Simulation summary

Formula; Space group; System; Functional; Result
K2 Np1 Sb1 Te4; #10; -; r2SCAN+rVV10; "electron effective mass along the b axis 0.15 m_e; me* (3° from [100]) 0.36 m_e; electron effective mass at 3° from the normal to the ab plane 0.63 m_e"
Ag3 Sc2 Y1; #123; -; r2SCAN meta-GGA; "unscreened Drude plasma energy 4.73 eV; minimum unscreened plasma energy over polarizations 4.00 eV; lowest volume plasmon energy Ep 11.15 eV; −ε′/ε″ (633 nm) 0.41; solar-weighted absorptance of an optically thick sample 40 %; light transmittance τv of a 10 nm layer 50 %"
C4 N1 Zr5; #71; -; r2SCAN meta-GGA; "plasma frequency ωp 4.22 eV; vF,rms 7.31 ×10⁵ m/s; bulk resistivity × electron mean free path 21.0 ×10⁻¹⁶ Ω m²; ħω_p,min 3.70 eV; maximum plasma frequency 4.72 eV; resistivity scaling figure of merit ρλ for the best axis 17.6 ×10⁻¹⁶ Ω m²"
CaUGe2O7; C2; -; r2SCAN+U; net magnetization 0.14 T
HfZn2Ga5; C2/m; -; r2SCAN meta-GGA; N(EF) 0.30 per eV per atom
Al4 Ba2 In3 Mg1; #115; -; r2SCAN meta-GGA; "CIE 1976 lightness 82; CIELAB red-green coordinate a* 2; CIE 1976 b* coordinate -2; C*ab 2"
F6 La1 Rb2; #189; -; r2SCAN meta-GGA; "CIE 1976 lightness 15; CIELAB red-green coordinate a* -2; CIE 1976 b* coordinate -7; C*ab 7"
Ba2Pd5Ge4; Cmce; -; r2SCAN meta-GGA; "average Bader volume per Ba atom 26.6 Å³; average Bader volume per Pd atom 20.7 Å³; average Bader volume per Ge atom 18.9 Å³"
Ag1 F6 K1 Pd1; #149; -; r2SCAN meta-GGA; calculated VBM–CBM gap 1.5 eV
Co2 Sc1 Zr3; #26; -; r2SCAN meta-GGA; magnetization M 0.0 μB per atom
Ag1 F1 Ra1 Te1; #129; -; r2SCAN+rVV10 shifted to the HSE06 gap; "calculated offset of the absorption onset above the band gap 0.05 eV; photon energy at which the direct absorption coefficient reaches 10 μm⁻¹ 3.29 eV; α_dir(589 nm) 0.00 per μm; ideal PCE at 0.5 μm absorber thickness (direct transitions only) 16.1 %"
Ca3Cu6Sn5; Immm; 119Sn Mössbauer spectrum; r2SCAN meta-GGA; average isomer shift relative to CaSnO3 or SnO2 1.90 mm/s
Au1 Ba1 Zn1; #187; -; r2SCAN meta-GGA; "Ba 5d PDOS at EF (states/eV/Ba atom) 0.97; Au 5d PDOS at EF (states/eV/Au atom) 0.056; Zn 3d PDOS at EF (states/eV/Zn atom) 0.005"
La3IrPt; C2/m; -; r2SCAN meta-GGA; "shear modulus G 17.7 GPa; elastic modulus (E) 48.1 GPa; Poisson's ratio ν 0.36; density 8.59 g/cm3; K 54.6 GPa; universal elastic anisotropy (AU) 0.36"
scandium sesquiselenide; #71; -; r2SCAN meta-GGA; mean atomic volume 25 A^3/atom
Hf1 Ir1 Ru1 Zn1; #216; -; r2SCAN meta-GGA; "CIE 1976 lightness 76; CIELAB red-green coordinate a* 2; CIE 1976 b* coordinate 16; C*ab 16"
CsH2SI; Pmma; -; r2SCAN+rVV10; calculated VBM–CBM gap 4.1 eV
IrTe2; P-3m1; -; r2SCAN+rVV10; "ratio of absorption cross-section to particle volume for a small sphere suspended in water at wavelengths of 400 to 700 nm 14 μm²/μm³; ratio of absorption cross-section to particle volume for a small sphere suspended in water at wavelengths of 700 to 1350 nm 7.8 μm²/μm³"
Cu2 Ge2 La1; #139; -; r2SCAN meta-GGA; "CIE 1976 lightness 74; CIELAB red-green coordinate a* 0.00; CIE 1976 b* coordinate -1; C*ab 1"
LiLaBiH; P4/nmm; -; HSE06 hybrid DFT; calculated VBM–CBM gap 0.5 eV
Cu6Zn3Ga; P21/m; -; r2SCAN meta-GGA; "average Bader volume per Cu atom 12.3 Å³; average Bader volume per Zn atom 12.2 Å³; average Bader volume per Ga atom 13.1 Å³"
Ac1 O3 Pd1 Rb1; #12; -; r2SCAN meta-GGA; "per-atom electron population of the occupied Rb(4p) states 5.9; normalized first moment of the occupied Rb 4p projected density of states about the VBM -10.77 eV; per-atom electron population of the occupied Pd(4d) states 8.6; normalized first moment of the occupied Pd 4d projected density of states about the VBM -2.55 eV; per-atom electron population of the occupied Ac(6d) states 1.2; normalized first moment of the occupied Ac 6d projected density of states about the VBM -3.12 eV"
Hf1 Mg1 Zn1 Zr1; #99; -; r2SCAN meta-GGA; "minimum magnesium–zinc bond distance d_min 2.80 Å; minimum zirconium–zinc bond distance d_min 2.94 Å; shortest Hf–Hf bond length 3.13 Å"
Rb6Te2O9; C2/c; -; r2SCAN meta-GGA; "formation energy relative to the convex hull 0.0 meV per atom; crystal binding energy relative to isolated atoms 3.59 eV/atom; density 4.28 g/cm3; ΔEf with SOC -1.552 eV/atom"